Compound, Symmetry, System, Method, Result
tetragonal BaRhGa, "P4/nmm, No. 129", -, HSE06, electronic density of states near the Fermi level (within about 0.2 eV) 0.227 states/eV per atom; G_VRH 17.99 GPa; VRH Young's modulus 42.51 GPa; C11 92.71 GPa; C12 30.65 GPa; C13 8.59 GPa
orthorhombic Hf2Sn, "Cmmm, No. 65", biaxially strained by -1% in the (100) plane, HSE06, electronic density of states near the Fermi level (within about 0.2 eV) 0.471 states/eV per atom; strain-induced change in total energy 2.061 meV atom⁻¹; average in-plane stress (σxx + σyy)/2 (tensile > 0) -1.540 GPa
TiRhCo2, I4/mmm, at 4.5 GPa, r2SCAN-L, electronic density of states near the Fermi level (within about 0.2 eV) 1.173 states/eV per atom; avg. Fermi velocity vF 2.249 10⁵ m/s
tetragonal CaMg2Cu3, "P4/mmm, No. 123", -, PBEsol, electronic density of states near the Fermi level (within about 0.2 eV) 0.407 states/eV per atom
Cu3In, I4/mmm, on the lattice of Cu3Al, PBEsol, electronic density of states near the Fermi level (within about 0.2 eV) 0.277 states/eV per atom; avg. Fermi velocity vF 11.54 10⁵ m/s
ZnPtAs, F-43m, on the lattice of MgPtAs, PBEsol, "electronic density of states near the Fermi level (within about 0.2 eV) 0.401 states/eV per atom; avg. Fermi velocity vF 7.417 10⁵ m/s; Drude ħω_p (rms average over x, y and z) 5.810 eV; directionally averaged resistivity–mean free path product 11.59 10⁻¹⁶ Ω m²"
orthorhombic Rh4AgLi, "Pmmm, No. 47", shear strain of +2.4% between the [010] and [001] directions, PBEsol, electronic density of states near the Fermi level (within about 0.2 eV) 1.178 states/eV per atom; strain-induced change in total energy 2.501 meV atom⁻¹; shear stress 2.445 GPa
AgCuAl6, P4/mmm, -, HISS+SOC, electronic density of states near the Fermi level (within about 0.2 eV) 0.296 states/eV per atom
tetragonal Y2Sc2Sn2N, "I4/mmm, No. 139", -, BEEF-vdW, electronic density of states near the Fermi level (within about 0.2 eV) 0.906 states/eV per atom
rock-salt TaC, Fm-3m, -0.5% biaxial strain in the (110) plane, PBEsol, electronic density of states near the Fermi level (within about 0.2 eV) 0.306 states/eV per atom; avg. Fermi velocity vF 9.635 10⁵ m/s; strain-induced change in total energy 1.110 meV atom⁻¹; average in-plane stress (σxx + σyy)/2 (tensile > 0) -3.385 GPa
orthorhombic LaPdZn2Si, "Imm2, No. 44", -, TM, electronic density of states near the Fermi level (within about 0.2 eV) 0.517 states/eV per atom
orthorhombic tungsten diphosphide, -, biaxially strained by -2% in the (100) plane, WC, electronic density of states near the Fermi level (within about 0.2 eV) 0.194 states/eV per atom
cubic TiVMoIr, "F-43m, No. 216", -, TPSS, electronic density of states near the Fermi level (within about 0.2 eV) 0.388 states/eV per atom; avg. Fermi velocity vF 3.163 10⁵ m/s
orthorhombic NbZrTa2N4, "Pmm2, No. 25", using the HfZrTa2N4 cell parameters, PBEsol, electronic density of states near the Fermi level (within about 0.2 eV) 0.327 states/eV per atom
hexagonal ordered Zr0.5Ti0.5B2, "P6/mmm, No. 191", -, mBEEF, electronic density of states near the Fermi level (within about 0.2 eV) 0.118 states/eV per atom
monoclinic VRh, "P2/m, No. 10", biaxially strained by +2% in the (001) plane, r2SCAN, electronic density of states near the Fermi level (within about 0.2 eV) 0.733 states/eV per atom; strain-induced change in total energy 14.08 meV atom⁻¹; average in-plane stress (σxx + σyy)/2 (tensile > 0) 7.851 GPa